wolframite nickel tungsten oxide, neutral W-on-Ni antisite defect (WNi), 24-atom cell by LDA (remark: not the ground state; doubtful: the moment doesn't fit the electron count, so bands are partly filled on this k-mesh) => calculated HOMO-LUMO gap 0.000 eV
SiSn (space group Pmm2) by PBE => calculated HOMO-LUMO gap 0.000 eV